Be-for-Ta substitution in amorphous TaN, average over sites / PBEsol on r²SCAN geometries (remark: not checked against measurements; a learned potential made the glass) / substitution energy (against bulk Be and bulk Ta): 1.06 eV
B in place of one Si atom 2.7 Å below the Si-terminated hexagonal MoSi2(10-11) surface / RPBE on rescaled rev-vdW-DF2 geometries (remark: the same calculation in rev-vdW-DF2 missed its lab check on pure metals) / substitution energy (B taken from gaseous BH3 minus 3/2 H2, Si returned to solid Si): 0.63 eV / segregation energy (from the like site 4.5 Å deep, negative if this site is favored): 0.01 eV
Ti in place of one Si atom 3.5 Å below the Ni-terminated δ-Ni2Si(100) surface, axes b < a < c / BEEF-vdW on rescaled rev-vdW-DF2 geometries (remark: the same calculation in rev-vdW-DF2 missed its lab check on pure metals; the clean slab may be magnetic) / substitution energy (Ti taken from solid Ti, Si returned to solid Si): 0.68 eV
Cu-for-W substitution in amorphous WN, average over sites / RPBE on r²SCAN geometries (remark: not checked against measurements; a learned potential made the glass) / substitution energy (against bulk Cu and bulk W): 0.96 eV